Formula & Symmetry & Case & Theory & Remark & Result \\
\hline
Pd5YTe & No. 123 & - & DFT-PBEsol & - & lattice constant a 4.118 Å; lattice constant c 7.347 Å \\
Sb2STe2 & No. 166 & Sb-site Cd, on 1 of 14 sublattice sites & MACE-MPA-0+D3(BJ) (machine-learned potential) & - & substitution energy -0.32 eV \\
BiCa2S & No. 166 & - & r2SCAN+D3(BJ)-ATM & - & density of states within about 0.4 eV of the Fermi level 0.277 states/eV per atom \\
GaAu2Sr & No. 194 & (10-10) surface, 11.7-Å-thick slab & hybrid DFT (HSE06) & - & density of states within about 0.2 eV of the Fermi level 0.451 states/eV per atom \\
IrNbSr & No. 129 & - & DFT-PBEsol & - & elastic constant C33 55.98 GPa; elastic constant C44 26.21 GPa; Poisson's ratio (Hill average) 0.296; longitudinal speed of sound in a polycrystal 3.595 km/s; transverse speed of sound in a polycrystal 1.935 km/s; elastic Debye temperature 220.7 K \\
LaBiO2Te & I4mm & (100) surface, 8.1 Å film & hybrid DFT (HSE06) & - & computed band gap 2.07 eV \\
V3Mo5N8 & P-3m1 & B substituting for N (next to 3 Mo and 3 V), 1 in 16 & MACE-MPA-0 (machine-learned potential) & - & substitution energy 1.25 eV \\
Al4CoIr5 & - & film with its surfaces parallel to the (110) planes, approximately 8 Å thick, with Ni on the outermost Co sites & DFT (r2SCAN) & - & net magnetic moment 0.22 μB per atom \\
Al3Fe5B2 & No. 127 & neutral missing Fe atom (4-fold site), supercell size: 40 atoms & r2SCAN+rVV10 & doubtful & density of states within about 0.4 eV of the Fermi level 0.570 states/eV per atom; spin polarisation near the Fermi level -37.05 %; net spin moment of the cell 27.82 μB; largest spin moment on one atom 1.806 μB \\
NiK3O2 & No. 136 & neutral interstitial O, supercell size: 24 atoms & r2SCAN+rVV10 & - & net spin moment of the cell 6 μB; largest spin moment on one atom 1.427 μB \\
VNaCs2O4 & No. 11 & (010) surface, 15.3-Å-thick slab & hybrid DFT (HSE06) & - & surface energy 0.31 J/m² \\
Na4KI5 & No. 71 & - & hybrid DFT (HSE06) & - & lattice constant a 4.653 Å; lattice constant b 6.692 Å; lattice constant c 23.44 Å; density 3.483 g/cm³; mean distance to the nearest neighbour 3.248 Å; shortest distance between two atoms 3.206 Å \\
Mn6Co5Pt & Immm & (001) surface, 12.1 Å film & HISS & - & largest spin moment on one atom 4.141 μB \\
Bi2O2Te & No. 139 & Bi-site Mg, x_Mg = 10% & DFT (r2SCAN) & - & lattice constant a 3.948 Å; lattice constant c 13.01 Å; mean distance from the doped site to its 4 nearest neighbours 2.053 Å; change in volume per atom -0.340 % \\
GaNiSc2 & No. 123 & neutral missing Ga atom, vs. pure elements, 32 atoms/cell & PET-OMat-S (machine-learned potential) & - & formation energy 1.70 eV \\
Pt12TaY3 & No. 123 & neutral Ta on the Y site (site 2 of 2), supercell size: 32 atoms & DFT (r2SCAN) & - & density of states within about 0.4 eV of the Fermi level 0.315 states/eV per atom \\